Simulation summary

crystal	space group	system	method	remark	formation enthalpy [eV]
rutile O2Ti	P42/mnm, No. 136	neutral O-site vacancy (V_O), -1% biaxial (001) strain, 48-atom supercell, O-rich conditions	r²SCAN	doubtful: it includes the strain energy of another functional's geometry	5.15
AuCuSn	I4/mmm, No. 139	neutral Au-site vacancy (V_Au), 30-atom host supercell, chemical potentials taken from the elemental phases	LDA	doubtful: it includes the strain energy of another functional's geometry	1.25
AgGa2	P4/mmm	neutral Ag vacancy, 24-atom cell, Ga-rich	MACE-MPA-0 (machine-learned potential)	-	0.11
EuO	Fm-3m, No. 225	neutral interstitial H (H_i), supercell of 32 atoms, under oxygen-rich conditions	GGA-PBEsol	-	0.25
β-LiPb	Pm-3m, No. 221	neutral Pb-site vacancy (V_Pb), supercell of 32 atoms, under lead-rich conditions	MS2	doubtful	0.84
Cd4ZnS2Te3	Cm	neutral Cd vacancy (next to 1 S and 3 Te), 30-atom cell, from the pure elements	GGA-PBE	-	2.18
B27 SiTi	-	neutral interstitial H (H_i), supercell of 32 atoms, under silicon-rich conditions	optB86b-vdW	doubtful: it includes the strain energy of another functional's geometry	0.16
ordered W0.5Mo0.5S0.25Se1.75	P3m1, No. 156	neutral Mo-site vacancy (V_Mo) (next to 3 S and 3 Se), 36-atom host supercell, chemical potentials taken from the elemental phases	PBE+D3(BJ)	-	5.71
AlBN2	P-4m2, No. 115	neutral antisite Al on the B sublattice (Al_B), 32-atom host supercell, chemical potentials taken from the elemental phases	GGA-PBE	-	-1.14
Y3ScCu4	Im-3m	neutral Y-on-Cu antisite, 32-atom cell, from the pure elements	PET-MAD-S 1.6 (machine-learned potential)	-	2.24
Ba3O9SnTi2	Cmm2, No. 35	neutral O-site vacancy (V_O) (next to 1 Sn and 1 Ti), 30-atom host supercell, chemical potentials taken from the elemental phases	GGA-PBEsol	-	4.07
AlB2-type HfB2	P6/mmm	neutral H interstitial, 24-atom cell, Hf-rich	PET-OMat-S (machine-learned potential)	-	1.37
Pb3S3SeSn3Te2	Cm, No. 8	neutral S-site vacancy (V_S) (site 1 of 2), 36-atom host supercell, chemical potentials taken from the elemental phases	r2SCAN+rVV10	doubtful: it includes the strain energy of another functional's geometry	2.25
stannite Cu2GeS4Zn	I-42m, No. 121	neutral Cu-site vacancy (V_Cu), 32-atom host supercell, chemical potentials taken from the elemental phases	GGA-PBEsol	-	0.73
ordered In0.5Ga0.5As0.5Sb0.5	Pm, No. 6	neutral antisite Ga on the In sublattice (Ga_In) (site 2 of 2), 32-atom host supercell, chemical potentials taken from the elemental phases	GGA-PBE	doubtful	-0.16
Ge2HfO8Si	Cmmm, No. 65	neutral Ge-site vacancy (V_Ge), 24-atom host supercell, chemical potentials taken from the elemental phases	SevenNet-l3i5 (machine-learned potential)	-	9.48
GaSe	-	neutral Ga-site vacancy (V_Ga) in a sheet, supercell of 32 atoms, under selenium-rich conditions	LDA	doubtful: it includes the strain energy of another functional's geometry	1.58
GeSi7	R3	neutral Ge interstitial, 32-atom cell, Si-rich	r2SCAN+rVV10	doubtful: it includes the strain energy of another functional's geometry	1.69
ordered ZrSSe0.5Te0.5	-	neutral S-site vacancy (V_S) (site 2 of 2) in a sheet, 36-atom host supercell, chemical potentials taken from the elemental phases	GGA-PBE	-	3.10
sulvanite-type Cu3NbS4	-	neutral Nb-site vacancy (V_Nb), 32-atom host supercell, chemical potentials taken from the elemental phases	GGA-PBE	doubtful: it includes the strain energy of another functional's geometry	5.55
LaMg7	P4/mmm, No. 123	neutral Mg interstitial (Mg_i), +2% biaxial (001) strain, 64-atom supercell, La-rich conditions	MACE-MPA-0 (machine-learned potential)	-	2.22
GeC	P-6m2	neutral Ge vacancy, 36-atom cell, Ge-rich	LDA	doubtful: it includes the strain energy of another functional's geometry	3.22
InGa2AlO6	R3	neutral Ga-on-In antisite, 40-atom cell, from the pure elements	GGA-PBEsol	-	-0.72
HfN3Ti2	I4/mmm, No. 139	neutral N-site vacancy (V_N) (next to 4 Hf and 2 Ti), 30-atom host supercell, chemical potentials taken from the elemental phases	PET-OMat-S (machine-learned potential)	-	3.46
Ge2SbScTe5	P3m1, No. 156	neutral Te-site vacancy (V_Te) (next to 3 Ge and 3 Sc), 36-atom host supercell, chemical potentials taken from the elemental phases	rev-vdW-DF2	-	2.76
tetragonal BaO3Ti	P4mm, No. 99	neutral O-site vacancy (V_O) (next to 2 Ti), 30-atom host supercell, chemical potentials taken from the elemental phases	SevenNet-0 (machine-learned potential)	-	5.11
Al2BGaNP3	Amm2, No. 38	neutral Ga-site vacancy (V_Ga), 32-atom host supercell, chemical potentials taken from the elemental phases	GGA-PBE	doubtful: it includes the strain energy of another functional's geometry	3.19
In3Ga2Al3N8	P3m1	neutral Ga-on-In antisite (site 1 of 3), 48-atom cell, from the pure elements	PET-OMat-S (machine-learned potential)	-	-1.55
Ga2AlAs2Sb	Imm2	neutral Ga vacancy (next to 4 As), 30-atom cell, from the pure elements	PET-OMat-S (machine-learned potential)	-	2.88
ordered SbSBr0.25I0.75	Pm, No. 6	neutral antisite I on the S sublattice (I_S) (site 3 of 4), 24-atom host supercell, chemical potentials taken from the elemental phases	PBEsol+D3(BJ)	doubtful: it includes the strain energy of another functional's geometry	0.77
Al4CuPt	R-3m, No. 166	neutral Al-site vacancy (V_Al) (4-fold site), 24-atom host supercell, chemical potentials taken from the elemental phases	SevenNet-l3i5 (machine-learned potential)	doubtful: a label or description may not fit the structure that was computed	2.06
AlB4NSb4	Cm, No. 8	neutral interstitial Li (Li_i), 30-atom host supercell, chemical potentials taken from the elemental phases	PET-OMAD-S (machine-learned potential)	-	0.43